Computed values

Calculations on Co2BiTe [P-6m2, no. 187] with GGA-PBE yield a self-consistent anisotropy field in PBE of 37.2 T, a self-consistent magnetic hardness κ in PBE of 7.13, a self-consistent bound on the energy product in PBE of 27 kJ/m³ and a magnetisation μ0M in PBE of 0.37 T.
Calculations on Mn3Rh4Bi [R-3m, no. 166] with GGA-PBE yield a self-consistent anisotropy field in PBE of 3.1 T, a self-consistent magnetic hardness κ in PBE of 1.08, a self-consistent bound on the energy product in PBE of 359 kJ/m³ and a magnetisation μ0M in PBE of 1.34 T.
With GGA-PBE, we obtain for Ta3MnFe2 [P4/mmm, no. 123] a self-consistent anisotropy field in PBE of 24.0 T, a self-consistent magnetic hardness κ in PBE of 7.08, a self-consistent bound on the energy product in PBE of 11 kJ/m³ and a magnetisation μ0M in PBE of 0.24 T.